{"formula": "La2Pd2O7", "sg": "Fd-3m", "case": "(111) surface", "xc": "r2SCAN+rVV10", "remark": "may be polar", "surface energy per unit area [J m-2]": 1.38}